ωB97M-V/SMD//B3LYP-D4 gives the HCl + In(OH)2(AsH2)(H2O) reaction yielding AsH3 + InCl(OH)2(H2O) in water (undissociated molecules at 1 mol/L in pure water, no explicit solvent) (remark: checked against only a few measurements) a G(products) − G(reactants) at 25 °C of -49.6 kJ/mol and a ΔE_elec of reaction of -44.4 kJ/mol. r2SCAN-D4/SMD//B3LYP-D4 predicts that the aqueous cleavage of the Ge-Ge bond of GeH2(GeH3)-GeH3 (a cluster model of germanium) by water (helped by ethylenediamine) (3 further explicit waters, etchant at 1 mol/L, direct path with no adduct) (remark: this method missed its lab check) has a Gibbs free energy of the reactant complex relative to the separated reactants at 25 °C of 24.3 kJ/mol, a free energy at 25 °C of the bond-cleaved intermediate with a new group on the centre, relative to the isolated reactants of 101.0 kJ/mol, a ΔG(separated reactants → TS2) at 25 °C (H transfer) of 112.1 kJ/mol and a ΔG(separated reactants → product complex) at 25 °C of 42.2 kJ/mol. rev-vdW-DF2 gives CH3NC(CH3)NCH2* dissociation into CH3CNCH3* and CH2N* on the Al/Sc-terminated Al3Sc(111) surface a stretched N-C bond length in the TS geometry (bond breaking) of 1.89 Å, a ν_imag of the transition state (magnitude, slab frozen) of 347 1/cm, a net adsorbate charge at the transition state from Bader analysis of -2.82 e and a zero-point energy contribution to the forward activation barrier of -0.08 eV. PBEsol + Boltzmann transport with a constant mean free path gives HfNi4P2 (P4_2/mnm) (r2SCAN structure) (remark: not checked against measurements) a transverse ordinary magnetoresistance Δρ/ρ0 (three-axis mean, B × mean free path = 100 T·nm) of 1.8 %, a transverse ordinary magnetoresistance Δρ/ρ0 (three-axis mean, B × mean free path = 1000 T·nm) of 43 %, an orbital contribution to the longitudinal magnetoresistance at Bλ = 100 T nm, averaged over x, y and z of 0.63 % and an orbital contribution to the longitudinal magnetoresistance at Bλ = 1000 T nm, averaged over x, y and z of 13 %. HSE06 gives H in an interstitial position adjacent to the N vacancy in h-BN (P6_3/mmc) (at the measured lattice, charge +1, spin 1/2, about Cs symmetry, nucleus: B with 2 N at 1.39 to 1.40 Å, with the most spin, mean of 2 alike) (remark: this charge is never the stable one; in a test radical the isotropic part was over 25% off the all-electron value) an isotropic ¹¹B hyperfine coupling constant of 149 MHz and a ¹¹B anisotropic hyperfine constant b (A∥ = a + 2b) of 17.7 MHz. r2SCAN+rVV10 predicts that fluorinated rutile SnO2(110) (4.7 terminal F/nm², 4.7 bridging F/nm²) after replacement of 0.8 O/nm² with 2 F each (1.29 nm² cell) (remark: a rebuilt layer, which a real surface needn't reach; sensitive to the slab's thickness) has a mean Bader charge of lifted surface Sn bonded to 1 F from the added atoms, before modification of 2.68 e, a mean net Bader charge after modification, lifted surface Sn atoms bonded to 1 added F atoms of 2.70 e, a mean length of the intact back bonds to F, O before the modification (lifted surface Sn bonded to 1 F of the added atoms) of 2.042 Å and a mean length of the intact back bonds to F, O after the modification (lifted surface Sn bonded to 1 F of the added atoms) of 2.037 Å. r2SCAN with HSE06 band edges predicts that a Nb atom occupying an Al lattice site in AlN has a ZPL position for hole capture by a center of charge +1 of 2.91 eV, a relaxation energy E_rel (hole capture, initial charge +1) of 0.77 eV, a ⟨ħω⟩ (h⁺ capture, initial q = +1) of 86 meV, a lower limit on the Huang–Rhys factor for hole capture by a center of charge +1 of 9.0, a classical hole capture barrier (q = +1) of 1.47 eV and a full width at half maximum of the emission band at 300 K for hole capture at charge +1 of 0.63 eV. r2SCAN+rVV10 predicts that Hf(NEtMe)4 adsorbed on amorphous Si3N4 with 4.3 NH2 and 4.3 NH per nm² (coverage 0.43 per nm², intact) (remark: partly dissociated, with a bond stretched by over 18%; one small patch, and a learned potential made the glass; the surface is metastable, as it has a lower form; a bond of the surface opens) has a net QTAIM charge of the adsorbate of -0.02 e and a vacuum level shift ΔE_vac due to adsorption of -0.22 eV. r²SCAN gives an added sodium atom in amorphous silicon oxycarbide with 9% C and no H (charge +1, mean over cells' lowest sites) (remark: this method missed its lab check; the glass is a bond-switching model) a distance from Na to its nearest neighbor of 2.41 Å. PBE0-D3(BJ)/SMD//B3LYP-D4 gives the reaction in which HO2⁻ in water oxidizes the silicon–silicon bond of the Si model cluster SiHF2-SiH3 (3 further explicit waters, etchant at 1 mol/L, multistep oxidation) (remark: this method missed its lab check; another path, with a much lower barrier, may be taken instead) an activation free energy at 25 °C (largest rise from the reactants or any earlier minimum) of 27.2 kJ/mol and a log10(k_Eyring/s⁻¹) per bond at 25 °C with 1 mol/L etchant of 8.0. r²SCAN predicts that Ni at the (10-12)[1-210] symmetric tilt grain boundary in hcp Ru (substituting for Ru, 5.84 solute atoms per nm²) has a shortest Ni-Ru contact of 2.46 Å, a smallest distance between two Ni atoms of 2.70 Å, a Bader charge of the Ni solute of 0.00 e and a dilation normal to the GB plane relative to the clean GB of -0.22 Å. scalar-relativistic Hartree-Fock predicts that the potassium–calcium neutral-atom pair in isolation (lowest electronic state found, relative to the separate atoms) (remark: not checked against measurements) has a V(r = 1.1 Å) of 73.90 eV, a V(r = 1.2 Å) of 54.01 eV, a V(r = 1.3 Å) of 39.80 eV, a V(r = 1.4 Å) of 29.53 eV, a V(r = 1.5 Å) of 22.05 eV and a V(r = 1.6 Å) of 16.58 eV.